{"compound": "Mo", "space_group": "Im-3m, No. 229", "system": "freestanding 0.63 nm (100) film, 4 atomic layers, with 10.1 Cl atoms/nm² adsorbed in an ordered layer on the top face", "method": "DFT (r2SCAN)", "remark": "this method missed its lab check on elements' work functions", "average work function of the top and bottom surfaces [eV]": 4.33}
{"compound": "C6H6* adlayer on Si–Ti-terminated C54-TiSi2(131) (cell axes a < b < c)", "system": "1.11 nm² cell", "method": "rev-vdW-DF2", "electron work function at a surface coverage of 0.9 nm⁻² [eV]": 3.85, "mean net charge per adsorbate from Bader analysis, coverage 0.9 per nm² [e]": -0.35, "electron work function at a surface coverage of 1.8 nm⁻² [eV]": 3.58, "mean net charge per adsorbate from Bader analysis, coverage 1.8 per nm² [e]": -0.24, "electron work function at a surface coverage of 2.7 nm⁻² [eV]": 3.15, "mean net charge per adsorbate from Bader analysis, coverage 2.7 per nm² [e]": -0.18}
{"compound": "NiSi", "space_group": "Pnma", "system": "free-standing 0.6 nm diameter [010] nanowire, 8 atoms per repeat, as Ni4Si4", "method": "DFT (r2SCAN)", "remark": "this method missed its lab check on elements' work functions", "Φ [eV]": 4.58}
{"compound": "W", "space_group": "Im-3m, No. 229", "system": "freestanding 0.45 nm (110) film, 2 atomic layers", "method": "PBEsol on rescaled r²SCAN geometries", "remark": "this method missed its lab check on elements' work functions", "Φ [eV]": 4.65}
{"compound": "an adlayer of CH3O on Al/Rh-terminated RhAl(110)", "system": "1.01 nm² cell", "method": "rev-vdW-DF2", "remark": "the surface itself rearranges; may be far too high, as forms that rebuild the surface were set aside", "electron work function at a surface coverage of 11.9 nm⁻² [eV]": 3.53, "mean net charge per adsorbate from Bader analysis, coverage 11.9 per nm² [e]": -0.83}
{"compound": "CH3O adlayer on Mo/Si-terminated t-MoSi2(110)", "system": "1.25 nm² cell", "method": "rev-vdW-DF2", "remark": "the surface itself rearranges", "electron work function at a surface coverage of 9.6 nm⁻² [eV]": 2.89, "mean net charge per adsorbate from Bader analysis, coverage 9.6 per nm² [e]": -0.77}
{"compound": "SiH3 adsorbed on Ru(0001)", "system": "1.02 nm² cell", "method": "rev-vdW-DF2", "electron work function at a surface coverage of 1.0 nm⁻² [eV]": 5.05, "mean net charge per adsorbate from Bader analysis, coverage 1.0 per nm² [e]": 0.23, "electron work function at a surface coverage of 5.9 nm⁻² [eV]": 4.18, "mean net charge per adsorbate from Bader analysis, coverage 5.9 per nm² [e]": 0.20, "electron work function at a surface coverage of 6.9 nm⁻² [eV]": 4.48, "mean net charge per adsorbate from Bader analysis, coverage 6.9 per nm² [e]": 0.18}
{"compound": "an adlayer of CN on Cu(111)", "system": "0.9 nm² cell", "method": "rev-vdW-DF2", "remark": "at best metastable in rev-vdW-DF2", "electron work function at a surface coverage of 11.1 nm⁻² [eV]": 8.78, "mean net charge per adsorbate from Bader analysis, coverage 11.1 per nm² [e]": -0.45, "electron work function at a surface coverage of 13.3 nm⁻² [eV]": 9.85, "mean net charge per adsorbate from Bader analysis, coverage 13.3 per nm² [e]": -0.37}